Calculated properties

We ran r²SCAN with half a core hole on an O atom (neighbours Zn at 1.89 Å (which has 4 O), Zn at 1.94 Å (4 O), Ga at 2.01 Å (5 O), In at 2.34 Å (6 O)) in amorphous InGaZnO4 (defect-free, quenched sample 2, 1 eV broadening, energy scale calibrated to ZnO's measured peak) (remark: not checked against measurements; a learned potential made the glass) and found that its absolute height of the 1st of 3 peaks in the oxygen K-edge absorption spectrum is 1.25 Mb, its oxygen K-edge photoabsorption cross section at peak 2 of 3 is 0.90 Mb and its σ_abs at the 3rd of 3 O K-edge peaks is 0.62 Mb.